DFT results

At the PBE0-D3(BJ) level, the gas-phase reaction Y(NHMe)3 → Y(NHMe)2 + NHMe shows a reactant Y-N distance to the leaving group of 2.151 Å, a cumulative Wiberg-Mayer bond order of the leaving ligand to the remaining fragment of 0.93, a relaxed stretching force constant of the bond being broken of 226 N/m, a total Bader charge of the departing ligand in the reactant complex of -0.70 e and a non-ZPE-corrected dissociation energy to fragments in their unrelaxed geometries of 369 kJ/mol.